1. SnSe2 (space group R-3m): HSE06+D3 (remark: doubtful: two programs disagree under rev-vdW-DF2) lattice parameter c 19.46 Å
2. RuPt4NiSi4 (space group Amm2): WC DOS within ~0.2 eV of EF 0.481 states/eV per atom
3. Na2Se (space group Pn-3m), on the lattice of Ag2Se: DFT-PBEsol conduction-band effective mass 0.24 m₀
4. Mg2Mn2S3Se (space group C2/m): DFT (LDA) (remark: doubtful: it includes the strain energy of another functional's geometry) heat of formation -0.99 eV/atom
5. Pb4SO3 (space group P-43m): DFT-PBEsol lowest optical phonon frequency at Γ (imaginary shown as negative) -88.19 1/cm
6. Nb4CoPtAl6 (space group P-3m1), -2.4% biaxial strain in the (0001) plane: DFT-PBEsol DOS within ~0.4 eV of EF 0.575 states/eV per atom, elastic strain energy 18.53 meV/atom, mean in-plane stress (negative in compression) -8.356 GPa
7. Ba2SrIn2As4 (space group C2/m), +2.4% biaxial strain in the (001) plane: PET-OMat-S (machine-learned potential) elastic strain energy 6.655 meV/atom, mean in-plane stress (negative in compression) 1.331 GPa
8. Hf2CoCu3Al2 (space group P3m1), +1.6% uniaxial strain along [11-20]: MACE-MPA-0 (machine-learned potential) atomic volume 15.2 Å³/atom